DFT results

According to harmonic transition-state theory on rev-vdW-DF2, the reaction Al(Me-amd)Cl2* → AlCl2* + Me-amd* on Al-terminated NiAl(100) (Me-amd: N,N'-dimethylacetamidinate) (remark: this method missed its lab check on barriers; a lower minimum than the products' lies just after the saddle) has a 300 °C reverse rate constant per site at unit coverages, log10(k/s⁻¹) of 9.7.

According to r2SCAN ΔSCF on r2SCAN+rVV10 geometries, a C atom (in CH3O3S; bonded to 3 H and S) of the adsorbed product of the step OH* + MeSO3H → O3SMe* + H2O on hydroxylated rutile-phase SnO2(110) with 4.7 on-top OH and 4.7 bridging OH per square nanometre (coverage 0.78 per nm²) (remark: its lab check passed, but had no case like this; the product may have lower forms) has a BE(C 1s) relative to E_vac of the surface prior to adsorption (single-line experimental calibration) of 290.68 eV.

According to GGA-PBEsol, Mn on the Ni site at the (111) twin boundary in MnP-type NiSi (one solute atom per 1.14 nm²) (remark: not checked against measurements; the cut leaves faces that lie above the crystal's plain ones) has an effect of solute on work of separation, per solute atom, Rice-Wang (positive = cohesion-enhancing, negative = embrittling), without solute rearrangement to other surface sites of 0.49 eV.

At the r²SCAN level, the complex formed by phosphorus on the nitrogen site and calcium on the gallium site in wurtzite GaN [P63mc] (net spin 0 μB at charge +3 and 1 μB at charge +2, in a metastable form at charge +3) (remark: it has rearranged away from the named sites; one charge is never the lowest (negative U); the same atoms are lower as another defect; one charge would lose its carrier to a band; this method missed its lab check) shows a (+2/+3) level relative to the valence band maximum of -0.28 eV and a (+2/+3) level's depth below the conduction band minimum of 2.64 eV.

At the optB88-vdW//rev-vdW-DF2 level, the dissociation of adsorbed N2O into adsorbed N2 and O on Ru(0001) with 1.9 preadsorbed Cp ligands per nm² (1.59 nm² cell) (remark: the same calculation in rev-vdW-DF2 missed its lab check on clean surfaces' barriers) shows a transition-state energy relative to the adsorbed reactant of 0.10 eV, a reverse reaction barrier with respect to separately adsorbed products of 2.85 eV and an apparent activation energy relative to the gas-phase reactant of -1.38 eV.

At the RPBE on r2SCAN geometries level, amorphous Ni50Zr50 with one Zr atom replaced by Re (mean over sites) (remark: not checked against measurements; a learned potential made the glass; some hops differ from the host atom's; only 1 site gave a value; sites were chosen for an easy hop of the host's atom) shows an Eb(solute–V_Zr), neighbouring pair, positive for attraction of -0.10 eV.

According to ωB97M-V//r2SCAN+rVV10, the reaction Mn(CF3COO)2* → Mn vacancy + Mn(CF3COO)2(g) at a top Mn atom (originally bonded to 5 Cl) on (10-14) MnCl2 (1.58 nm² cell) (remark: not checked against measurements) has an energy to desorb the etch product of 3.08 eV.

According to r2SCAN+rVV10, ZrO2 in the antipolar orthorhombic phase, space group Pbca (No. 61) (clamped to the polar phase's (101) plane at +3% biaxial strain, in its own lowest orientation) has an ECN(Zr) of 6.8, a mean bond length around Zr of 2.160 Å, an ECN(O) of 3.4 and a mean bond length around O of 2.159 Å.

According to HSE, Sc on Hf's site next to Y on Hf's site in monoclinic HfO2 [P21/c] (in its lowest form at each charge) (remark: the pair may not be bound; not checked against measurements) has a lowest diagonal component of the elastic dipole tensor in its principal axes, for charge state -2 and a Fermi level at the valence band edge (positive if it swells the crystal) of 5.7 eV, an intermediate principal value of the elastic dipole tensor (positive = expansive) for charge state -2, Fermi level at the VBM of 8.7 eV and a maximum principal elastic dipole, charge -2, EF − E_VBM = 0 (positive for expansion) of 17.1 eV.

At the transition-state theory on r2SCAN+rVV10 level, the etch step (*O)SiF3 + H2O(g) → *OH + SiF3(OH)(g) (H2O breaking the last Si-O back bond; once the site has reacted with 1 HF) on α-quartz SiO2(0001) with 9.7 × 10¹⁴ F atoms/cm² (1.44 nm² cell) (remark: this method missed its lab check on barriers) shows a common logarithm of the rate in s⁻¹ per empty site for crossing the barrier from the gas at 1 Torr and 25 °C of -10.9, a common logarithm of the rate in s⁻¹ per empty site for crossing the barrier from the gas at 1 Torr and 250 °C of -5.6, a common logarithm of the rate in s⁻¹ per empty site for crossing the barrier from the gas at 1 Torr and 600 °C of -2.7, a log10(k/s⁻¹) for barrier crossing from the adsorbed state at 25 °C of -6.2, a log10(k/s⁻¹) for barrier crossing from the adsorbed state at 250 °C of 1.1 and a log10(k/s⁻¹) for barrier crossing from the adsorbed state at 600 °C of 4.9.

According to r2SCAN on r2SCAN+rVV10 geometries, intact adsorbed AlEt3 on AlN(0001) slab with a mixed top termination of 75% Al–NH2 and 25% Al–NH3 (coverage 1.00 per nm²) (remark: the slab has an unscreened polarization field) has a vacuum-level shift upon adsorption (vs. the adsorbate-free surface) of 1.13 eV.

According to PBE0-D3(BJ)//ωB97X-D3(BJ), the gas-phase dissociative ionization e⁻ + Hf(NMe2)3(OEt) → Hf(NMe2)2(OEt) + NMe2⁺ (rearranged) + 2 e⁻ (remark: not checked against measurements) has a thermochemical reaction threshold ΔE(0 K) of 9.79 eV.

At the GGA-PBEsol level, diffusion of the pair of substitutional Cl and a vacancy on N sites along the (11-22) twin boundary in WC-type TaN (remark: not checked against measurements; not relaxed in its magnetic state) shows a lowest-direction migration energy relative to bulk of -0.63 eV and a migration barrier in the easiest direction minus the bulk's, plus the segregation energy of -5.64 eV.

According to DD-PBE0 on HSE06 geometries, the complex formed by the nickel interstitial and indium at a substitutional site in diamond cubic Si (charge 0, spin 1/2, about Cs symmetry, nucleus: Ni with 5 Si at 2.27 to 2.37 Å and 1 In at 2.53 Å, part of the defect and with the most spin) (remark: transition-metal guests' couplings missed their lab check; much of the isotropic part may be the PAW potential's error; the orbital term is left out, and may be large) has a ⁶¹Ni isotropic hyperfine coupling constant a_iso of 35.7 MHz.

At the HSE level, copper on the titanium site in anatase TiO2 [I41/amd] (net spin 3 μB at charge 0 and 2 μB at charge -1) (remark: the same atoms are lower as another defect; from an extrapolated curve; such values missed their lab check) shows an E_rel (q = 0, from the q = -1 geometry) of 1.08 eV and a dimensionless Huang–Rhys coupling constant S for the defect relaxing in charge state 0 from its charge -1 geometry of 26.

At the r2SCAN molecular dynamics level, the recoil ejection of SiH from the surface of β-Si3N4(0001) with 6.0 Si-H and 6.0 NH per nm² (kick along the outward normal to the group SiH as a whole, which has 3 Si-N bonds to the surface and whose Si lies 1.16 Å below the highest atom, 1.50 nm² cell at 0 K, one trajectory after a recoil of 19.9 eV, the departing fragment being the kicked atoms with any ligands that hung on them, less any that have broken away) (remark: may be off, as the trajectory didn't conserve energy well) shows a vertical rise of the escaping fragment at 4.74 fs of 0.53 Å, a vertical rise of the escaping fragment at 9.6 fs of 1.02 Å, a vertical rise of the escaping fragment at 15.49 fs of 1.52 Å, a vertical rise of the escaping fragment at 23.19 fs of 2.03 Å, a vertical rise of the escaping fragment at 34.41 fs of 2.51 Å and a vertical rise of the escaping fragment at 196.7 fs of 3.00 Å.